First-principles data

Crystal  Space group  Case  Theory  Remark  Result
Sc₄BiSb₃  Cmmm  -  HSE06 hybrid DFT  -  Debye temperature from elastic constants 286.4 K
Ga2AlInAs3Sb  Cm  +2% biaxial strain in the (100) plane, other dimensions held  r2SCAN meta-GGA  without LO-TO splitting  highest optical phonon frequency at Γ 332 1/cm
Pt₄Ag₃  I4/mmm  -  HSE06 hybrid DFT  -  atomic volume 16 Å3/atom
Mg₆GeO₈  Fm3̄m  -  MVS  -  CBM effective mass 0.37 m_e